Computed values

When Cl adlayer on the Rh(100) surface (1.16 nm² cell) is calculated with RPBE//rev-vdW-DF2 (remark: lies above a mixture of thinner and denser layers in rev-vdW-DF2), the E_f per adsorbate at 11.2 nm⁻² (average, referenced to Cl2(g)) is -0.90 eV.

When gaseous VBr2 (name: vanadium dibromide) is calculated with binary-encounter-Bethe (BEB) theory on G0W0 levels//ωB97X-D3(BJ) (remark: not checked against measurements), the electron-impact total ionization cross section (TICS) at 70 eV is 12.2 Å², the electron-impact total ionization cross section (TICS) at 100 eV is 11.6 Å², the electron-impact total ionization cross section (TICS) at 200 eV is 8.97 Å², the electron-impact total ionization cross section (TICS) at 500 eV is 5.21 Å² and the electron-impact total ionization cross section (TICS) at 1000 eV is 3.15 Å².

When an ordered monolayer of the sulfonic acid C4H10O3S (R-SO3H → RSO3* + H*, R = butyl, H* on a surface anion) on bare (10-10)-oriented GaN surface (3.04 molecules per nm², 1 per cell) is calculated with rev-vdW-DF2, the number of gauche dihedrals in the tail chains is 0 per cell, the average number of bonds to the surface is 2 per molecule and the mean d(O_mol–Ga_surf) is 1.99 Å.

When the point defect K_{i} in wurtzite CdSe is calculated with r²SCAN+rVV10, the Bader charge of the K atom in charge state +1 is 0.72 e.

When TiF4(ads) on Al3Ti(110) with Al termination and a precoverage of 17.1 Al/nm² (1.4 nm² cell) is calculated with rev-vdW-DF2, the shortest interfacial F–Al bond, adsorbate F to surface Al is 1.87 Å and the longest intra-adsorbate Ti-F bond length is 1.97 Å.

When interstitially incorporated Ca in amorphous Zn2SiO4 (charge +2, Fermi level at mid-gap, mean over cells' lowest sites) is calculated with PBEsol on r²SCAN geometries (remark: not checked against measurements; a learned potential made the glass), the solution energy referenced to bulk Ca is -5.42 eV and the insertion energy relative to an isolated Ca atom is -7.53 eV.

When the etch step *GaCl + HCl(g) → *GaCl-Cl + H (on 1 P), where Cl is shared with Ga (HCl splitting its H-Cl bond; once the site has reacted with 1 HCl) on GaP(110) at zero adsorbate coverage (1.25 nm² cell) is calculated with rev-vdW-DF2//r²SCAN+rVV10 (remark: not checked against measurements; a higher saddle may lie on the way; the saddle covers only a later part of the step), the forward activation energy, relative to the initial state (IS) is 0.94 eV and the transition-state energy vs. reactants at infinite separation is -0.49 eV.

When Re_{i} migration in hexagonal Ti2AlC (#194) is calculated with RPBE on r²SCAN geometries (remark: not checked against measurements), the barrier to migration parallel to the (001) plane is 0.72 eV, the E_m (3D), upper bound is 6.51 eV and the dissolution energy of Re at the rate-limiting saddle point (reference: bulk rhenium) is 2.45 eV.

When gaseous CrS2 (name: chromium disulfide) is calculated with binary-encounter-Bethe (BEB) theory on Hartree-Fock orbitals with an ωB97M-V threshold (remark: not checked against measurements; its ionization threshold is unsure; Hartree-Fock's electronic state differs from DFT's, so it's rougher; spin-contaminated), the electron-impact total ionization cross section (TICS) at 10 eV is 0.208 Å² and the electron-impact total ionization cross section (TICS) at 12 eV is 1.16 Å².

We ran HISS on O_i point defect near the interface of a-ZrO2 on a-Al2O3 (4.9 Å into the amorphous Al2O3 from interface 1, bonded to 2 Al + 1 O at charge +2, bonded to 4 Al at charge -2) (remark: one site in one model; includes a wider rearrangement of the stack; the same calculation in HSE06 missed its lab check) and found that its E(0/-2) − E_V, with E_V of amorphous ZrO2 is 2.49 eV.

When a Si atom (bonded to 2 Si at 2.36 Å and 1 Ge at 2.47 Å; 2.1 Å from the defect's centre; 0.7 Å into the Si from the interface) at a Ge vacancy (charge -1; spin moment 1 μB; 0.7 Å into the Si0.5Ge0.5 from the interface) in a stack of coherently strained Si0.5Ge0.5 on (001) silicon is calculated with HSE06 ΔSCF (remark: atoms' shifts narrowly missed their lab check; one small model of the interface; the mean of any spin-split line; includes a wider rearrangement of the stack; atoms move off their sites; the frozen core made Si's shifts 12% too large in test molecules; includes this model's interface dipole), the E_B(Si 2p) − ⟨E_B⟩(Si 2p inside defect-free Si0.5Ge0.5) is -0.86 eV.

When an ordered monolayer of the phosphonic acid C4H11O3P (R-PO(OH)2 → RPO3H* + ½ H2, R = butyl) on bare Re(0001) (4.36 molecules per nm², 2 per cell) is calculated with rev-vdW-DF2 (remark: this kind of calculation missed its lab check), the film thickness from the topmost atom of the uncoated substrate to the topmost atom of the monolayer, ignoring hydrogen is 7.2 Å.

We ran DFT (r2SCAN) on V_Ga near the interface of SiO2 on the polar faces of Al0.25Ga0.75N (3.9 Å into the Al0.25Ga0.75N from interface 2, the N face, (000-1), of Al0.25Ga0.75N against SiO2, at a site bonded to 4 N) (remark: one site in one model; the defect moves or rebonds away from this site; a broken-symmetry spin state; the same calculation in HSE06 missed its lab check) and found that its U_eff (q = +1) is -0.71 eV.

When a shorted capacitor of wurtzite Al0.67Sc0.33N (0001) between Mo(110) electrodes (8 cation planes thick, ordered alloy with zigzag chains of the rarer cation, bcc Mo strained to fit the film, abrupt single-domain model, with Nb in place of the metal of the electrode's first plane at its top interface, polarized away from the top interface) is calculated with TASK on r²SCAN+rVV10 geometries (remark: not checked against measurements), the out-of-plane internal field E_int in the film (positive if parallel to the polarization) is 4.9 MV/cm.

We ran LAK on r²SCAN geometries on a Ga atom (bonded to 4 O; 3.53 Å from the defect) at an O vacancy holding one H (charge +1; as H on metal; the missing O was bonded to 2 Ga and 1 Zn; nearest metals Ga at 1.8 Å, Zn at 2.0 Å, Ga at 2.8 Å, Ga at 3.5 Å and Ga at 3.6 Å) in a-GaZnO (Ga:Zn = 1:1) (remark: such values missed their lab check; a learned potential made the glass; the sign means little, as η is near 1) and found that its ⁷¹Ga quadrupolar coupling constant C_Q is -27.6 MHz.

We ran r²SCAN ΔSCF on an O atom (neighbours Zn at 1.95 Å (which has 4 O), Ga at 2.02 Å (4 O), In at 2.18 Å (5 O), Zn at 2.23 Å (4 O); 2.81 Å from the defect) at an O vacancy holding one H (charge +1; as H on metal; the missing O was bonded to 1 Ga and 3 Zn; nearest metals Zn at 2.0 Å, Zn at 2.2 Å, Ga at 2.3 Å, Zn at 2.7 Å and Zn at 3.3 Å) in amorphous In-Ga-Zn-O (In:Ga:Zn = 2:1:2) (remark: not checked against measurements; a learned potential made the glass; without the cell's charged background, about 0.2 eV higher per unit of positive charge) and found that its XPS chemical shift ΔE_b of the O 1s level relative to its mean in the defect-free film is 0.74 eV.

We ran DD-PBE0 on r²SCAN+rVV10 geometries on CaO in the rock-salt structure with Ba occupying 1 of the 16 Ca sites in the cell (stress-free, space group Im-3m) (remark: not checked against measurements) and found that its calculated VBM–CBM gap is 5.77 eV.

When the point defect Rh_{Ti} in rutile TiO2 (#136) is calculated with hybrid DFT (HSE06) (remark: this charge state isn't settled), the nearest-neighbour distance d_NN of Rh (neighbour: O), charge -3 is 1.99 Å and the magnitude of the Rh displacement from its lattice site for defect charge -3 is 0.00 Å.

When gaseous IrCl (name: iridium monochloride) is calculated with G0W0@ωB97X-D3(BJ)//ωB97X-D3(BJ) (remark: not checked against measurements), the E_B of occupied level 1 (numbered from the HOMO, degenerate levels grouped) is 8.7 eV, the E_B of occupied level 2 (numbered from the HOMO, degenerate levels grouped) is 8.7 eV, the E_B of occupied level 3 (numbered from the HOMO, degenerate levels grouped) is 9.3 eV, the E_B of occupied level 4 (numbered from the HOMO, degenerate levels grouped) is 9.6 eV, the E_B of occupied level 5 (numbered from the HOMO, degenerate levels grouped) is 9.7 eV and the E_B of occupied level 6 (numbered from the HOMO, degenerate levels grouped) is 10.0 eV.

When the point defect Na_{Ga} in beta-Ga2O3 (#12) (octahedral Ga site, neutral) is calculated with DFT (r2SCAN), the distance of the sodium atom from its nominal lattice position is 0.20 Å.

We ran dielectric-dependent range-separated hybrid r²SCAN on a single Re atom adsorbed on a suspended 2H-MoS2 monolayer (remark: the same atoms are lower as another defect; such values missed their lab check) and found that its (2+/+) charge transition level above the VBM is -0.23 eV, its (2+/+) charge transition level below the CBM is 2.98 eV, its absolute (+2/+1) transition level (vacuum level = 0) is -6.89 eV, its (+/0) charge transition level above the VBM is 1.02 eV, its (+/0) charge transition level below the CBM is 1.73 eV and its absolute (+1/0) transition level (vacuum level = 0) is -5.64 eV.

We ran r²SCAN ΔSCF on r²SCAN+rVV10 geometries on a C atom (in a molecule with no bond to the surface; bonded to 3 H and N; one of 6 alike) of intact adsorbed B(NMe2)3 on α-cristobalite SiO2(101) slab with single (Q3) silanols at a coverage of 4.9 nm⁻² (coverage 0.61 per nm²) (remark: its lab check passed, but had no case like this) and found that its C 1s BE (vs. E_vac of the adsorbate-free surface, one-point calibration to experiment) is 291.26 eV.

We ran PBEsol on r²SCAN geometries on Co substituting for Au at the unstable stacking fault for 1/6[11-2] slip on (111) in cubic Au (#225) (remark: not checked against measurements) and found that its segregation energy at the site closest to the fault plane (negative = bound) is 0.103 eV and its ΔE_seg (most favorable site near the fault, negative = segregation favored) is 0.007 eV.

When transition state 2 of the aqueous-phase Zn(OH)(H2O)2-SH + H3PO4 reaction (Zn–S scission, cluster model of ZnS) (3 further explicit waters, etchant at 1 mol/L, a path on which the metal first binds the new group; at this point: Zn-S breaks) is calculated with ωB97M-V/SMD//B3LYP-D4, the Wiberg bond order (WBO) of the zinc–sulfur bond to the leaving group is 0.05, the IAO atomic charge at the Zn centre is 1.56 e and the leaving-sulfur IAO charge is -0.77 e.